DFT results

PbSnC2 (P3m1) / LDA / D(E) averaged from about 0.4 eV below to about 0.4 eV above EF: 0.168 states/eV per atom
SnRb2ClBr5 (I4mm) / PBEsol / electron effective mass: 0.32 m0
FeIr2Ge (Fm-3m) / PBEsol / calculated density: 15.71 g/cm^3 / mean nearest-neighbour (NN) spacing: 2.601 Å / lattice parameter a: 6.007 Å / Ir-site bond length averaged over the 8 nearest neighbours: 2.601 Å
Nb3Al4C6 (R-3m) / r2SCAN / lattice parameter a: 3.257 Å / c-axis length: 47.77 Å / calculated density: 5.205 g/cm^3 / mean nearest-neighbour (NN) spacing: 2.066 Å
Mo8Nb2Ta (C2/m) / HSE06 / calculated Eg: 0.0 eV
CaScSb2 (I4/mmm) / PBEsol / formation energy: -0.7 eV/atom
CrIr2Sn (Fm-3m) / MACE-MPA-0 (machine-learned potential) / cell volume per atom: 16 Å³/atom
RbPbBi (P63mc), on the lattice of RbSnBi / LDA / calculated Eg: 0.2 eV
Cr2Mo2C3 (C2/m), [010] axis strained uniaxially by +0.75% / PBEsol / cell volume per atom: 10 Å³/atom
AlCu3Ag4 (I4/mmm) / PET-OMAD-S (machine-learned potential) / modulus of rigidity (Hill average): 40.75 GPa / Hill-averaged Young's modulus: 110.2 GPa / C11: 161.9 GPa / C12: 101.5 GPa / C13: 112.2 GPa / C33: 142.8 GPa
PtBiSe (Pmn21) / PET-MAD-S 1.6 (machine-learned potential) / wavenumber of the lowest-lying optical phonon at the Brillouin zone centre (negative if imaginary): 53.49 cm^-1
YNbO4 (I41/amd) / MACE-MPA-0 (machine-learned potential) / C44: 10.18 GPa / VRH Poisson's ratio: 0.396 / longitudinal sound velocity vl (polycrystalline): 5.981 km/s / transverse sound velocity vt of the polycrystalline aggregate: 2.483 km/s / ΘD (elastic): 337.4 K
Hf3TiSe7Te (P3m1) / rev-vdW-DF2 / D(E) averaged from about 0.4 eV below to about 0.4 eV above EF: 0.232 states/eV per atom
Ag2AuSb4 (C2/m) / HISS / calculated Eg: 0.0 eV
Pd7Mo (I4/mmm), -2.25% (100) biaxial strain / HSE06 / calculated Eg: 0.0 eV
NbTi2Sb (Ama2), -2.25% (001) biaxial strain / r2SCAN / cell volume per atom: 18 Å³/atom
Ti4IrNi3 (R-3m), +1.6% biaxial strain in the (0001) plane, other dimensions held / r2SCAN / D(E) averaged from about 0.2 eV below to about 0.2 eV above EF: 1.212 states/eV per atom / E_strain: 8.973 meV/atom / ⟨σ∥⟩ (tension positive): 6.214 GPa
Sc3Y5As2P6 (R-3m) / HSE06 / calculated Eg: 0.0 eV
C7H9NO2S (P1), at 2 GPa / rev-vdW-DF2 (remark: doubtful) / electron effective mass: 2.17 m0
FeSi2 (Fm-3m), +1.5% biaxial strain in the (111) plane, other dimensions held / MS-B86bl / D(E) averaged from about 0.2 eV below to about 0.2 eV above EF: 0.899 states/eV per atom / ⟨vF⟩: 4.000 10⁵ m/s / E_strain: 6.933 meV/atom / ⟨σ∥⟩ (tension positive): 5.575 GPa
PbSnInMg (P4mm) / TM / calculated Eg: 0.0 eV
ordered CaHf0.5Ti0.5O3 (I4/m) / r2SCAN (remark: doubtful) / electron effective mass: 1.06 m0
Ni3Pt4Cu (I4/mmm) / PBEsol+DMFT / maximum PM-phase persistent d-shell moment: 0.359 Bohr magnetons / largest instantaneous d-electron local moment: 1.072 Bohr magnetons / quasiparticle mass enhancement: 1.569
ordered LaFeSi0.5Ge1.5 (Cm) / PET-OMat-S (machine-learned potential) / modulus of rigidity (Hill average): 50.19 GPa / Hill-averaged Young's modulus: 126.6 GPa / highest phonon frequency at q = 0 for the cell used in the calculation: 365.9 cm^-1 / energy relative to the ordered Pm structure: 29.59 meV/atom / VRH Poisson's ratio: 0.262 / longitudinal sound velocity vl (polycrystalline): 4.757 km/s
WSrBa2O6 (C2/m), +1.5% (010) biaxial strain / r2SCAN0 / calculated smallest direct gap: 5.463 eV
CTe2 (P42/mnm) / GLLB-SC (remark: doubtful) / reciprocal of the direction-averaged inverse hole effective mass: 0.788 m0
VNaCs2ClF5 (I4mm), ferromagnetic (001) planes stacked antiferromagnetically / HSEsol / calculated Eg: 3.5 eV
C2H4O2SSe (Pc) / PBEsol / calculated Eg: 3.0 eV
Ta3WC4 (Pm-3m) / LDA (remark: doubtful: it includes the strain energy of another functional's geometry) / formation energy: -0.5 eV/atom
ordered In0.75Al0.25Sb0.25P0.5As0.25 (Ima2), -2% (001) biaxial strain / PBEsol / E_strain: 5.648 meV/atom / ⟨σ∥⟩ (tension positive): -1.707 GPa
ordered LaIr2Ge0.5Si1.5 (P-4m2), -3.6% (001) biaxial strain / AM05 / D(E) averaged from about 0.2 eV below to about 0.2 eV above EF: 0.599 states/eV per atom
n = 3 Ruddlesden–Popper Ti3Sr4O10, sheared by +1.5% between the [110] and [001] axes / HSE06 / mean nearest-neighbour (NN) spacing: 2.099 Å / minimum distance from Ti to its nearest neighbors: 1.935 Å / distance from Ti to its farthest first-shell neighbor: 1.987 Å